monoclinic Ca6Mg5Al in C2/m by HISS → density of states within about 0.4 eV of the Fermi level 0.557 states/eV per atom
orthorhombic ZrGaAl in Pnma, neutral Zr_Ga, 24-atom simulation cell, with respect to the elemental phases by HSE06 (remark: doubtful: it includes the strain energy of another functional's geometry) → defect formation energy 3.3 eV
cubic Ba2ScRuO6 in Fm-3m, neutral Sc_i, 30-atom supercell by r2SCANh (remark: not the ground state; doubtful) → calculated widest gap near the Fermi level 0.639 eV
Ta in Im-3m by MN12-L → reflectance at 589 nm 43.85 %, refractive index at 589 nm 1.781, extinction coefficient at 589 nm 2.226, refractive index at 193 nm 1.222, extinction coefficient at 193 nm 3.401; vs experimental value: refractive index 2.05 (at 579 nm)
tetragonal FeZn2(001) in I4_1/amd, 21.8-Å-thick slab by BEEF-vdW → net moment 0.7 μB/atom
tetragonal Zr2Rh2In in P4/mbm, neutral Rh_In, 30-atom simulation cell, with respect to the elemental phases by PBEsol (remark: doubtful) → defect formation energy 0.5 eV
tetragonal Sc5Bi4Te in I4/m by PET-MAD-S 1.6 (machine-learned potential) → shear modulus (Hill average) 31.34 GPa, Young's modulus (Hill average) 79.80 GPa, elastic constant C11 119.3 GPa, elastic constant C12 33.78 GPa, elastic constant C13 21.81 GPa, elastic constant C33 134.4 GPa
Y4BiTe3 in I4/mmm, neutral Bi-on-Te antisite (site 1 of 2), 40-atom cell, from the pure elements by SevenNet-0 (machine-learned potential) → defect formation energy 0.9 eV
tetragonal strontium molybdate(VI), Ti_Mo, site fraction 1/4 by DD-r2SCANH (remark: doubtful) → calculated widest gap near the Fermi level 3.631 eV
tetragonal SrCa2PSb in P4mm by HSE06 → shear modulus (Hill average) 16.49 GPa, Young's modulus (Hill average) 41.57 GPa, elastic constant C11 78.80 GPa, elastic constant C12 8.59 GPa, elastic constant C13 18.92 GPa, elastic constant C33 30.18 GPa
inverse trirutile WV2O6 by PBEsol+DMFT → largest lasting moment of a d shell in the paramagnet 1.840 μB, largest instantaneous moment of a d shell 2.125 μB
A-lanthanum sesquioxide(10-11), 8.9-Å-thick slab by HSE06 → surface energy 1.1 J/m2